First-principles data

According to r2SCAN+rVV10//rev-vdW-DF2, the reaction CH3Cl* → CH3* + Cl* on Si-terminated ZrSi2(021) (axes c < a < b) (remark: not checked against measurements) has a reaction energy for separately adsorbed reactants and products of -2.68 eV.
At the optB88-vdW//rev-vdW-DF2 level, CH₃CHCH₂(ads) → CH₃CHCH(ads) + H(ads) on CoSi₂(110) with mixed Co/Si termination (remark: not checked against measurements) shows a reaction energy for separately adsorbed reactants and products of 0.31 eV.
At the LAK with a full core hole on r2SCAN geometries level, an O atom (of a hydroxyl; neighbours Zn at 2.07 Å (which has 4 O), In at 2.12 Å (5 O); H at 0.981 Å; 0.98 Å from the defect) at interstitial H (charge +1; as a hydroxyl; nearest metals Zn at 2.4 Å, In at 2.7 Å, In at 2.7 Å, In at 2.7 Å and Ga at 3.4 Å) in In-Ga-Zn oxide (amorphous, 3:1:2 metal atomic ratio) (remark: such values missed their lab check; a learned potential made the glass) shows a defect-induced shift of the same atom's O K-edge onset of 2.37 eV and an O K-edge XAS spectral centroid relative to that of the same atom in the absence of the defect of 1.20 eV.
At the ωB97M-V//ωB97X-D3(BJ) level, gaseous YH2(OH) (name: dihydrido(hydroxo)yttrium) shows an E(cation//rearranged cation) − E(cation//neutral) of -2.13 eV and an energy change on structural relaxation of the anion after vertical electron attachment of -0.23 eV.
At the ωB97X-D3(BJ) level, gaseous Zr(NH2)2⁻ (doublet, anion of: diamidozirconium) shows a zero-point vibrational energy of 1.260 eV, a lowest harmonic vibrational wavenumber of 109 cm⁻¹ and a maximum harmonic wavenumber ν̃_max of 3652 cm⁻¹.
According to rev-vdW-DF2, RuH2(PF3)4 adsorbed on Ru(0001) (remark: an adsorbed state has a lower form, perhaps behind a barrier; some starts fell apart, so it may be short-lived) has a minimum adsorbate–surface H–Ru distance of 1.96 angstrom, a longest Ru-P bond length in the adsorbate of 2.29 angstrom, a longest F-P bond length in the adsorbate of 1.58 angstrom and a longest Ru-H bond length in the adsorbate of 1.77 angstrom.
At the r2SCAN+rVV10//rev-vdW-DF2 level, the reaction Ni(CH3N(CH3)CH2C(CH3)O)(dmap)* → Ni(dmap)* + CH3N(CH3)CH2C(CH3)O* on Ni/Si-terminated NiSi(111) (dmap: 1-dimethylamino-2-propoxide) (remark: this method puts whole depositions too far uphill) shows a reaction energy for separately adsorbed reactants and products of -2.09 eV.
According to r2SCAN-D4//ωB97X-D3(BJ), the gas-phase ion-pair formation e⁻ + GeMe3(Me-amd) → GeMe3⁺ + Me-amd⁻ + e⁻ (Me-amd: N,N'-dimethylacetamidinato) (remark: not checked against measurements) has a thermochemical threshold E_th(0 K) of 7.89 eV.